{"formula": "Pt5Pd2Co", "sg": "Fmmm", "xc": "r²SCAN", "local magnetic moment on Co [Bohr magnetons]": 2.35, "local magnetic moment on Pd [Bohr magnetons]": 0.26}